Calculated properties

Calculations on NiAl (CsCl prototype), Σ5 (210)[001] symmetric tilt GB, Zr on Al site (substitutional at an Al site 1.9 Å from the GB plane, one solute per 0.73 nm²) with r2SCAN meta-GGA (remark: not checked against measurements) yield a solute binding energy relative to a substitutional site in bulk NiAl, negative if bound of -0.88 eV.